First-principles data

rev-vdW-DF2 gives HBr/RuO$_{2}$(110), clean surface (coverage 0.85 per nm², reacted: split into Br (on Ru) and H (on O), 1 Br-H bond opened) a shortest bond from adsorbate Br to surface Ru of 2.49 Å.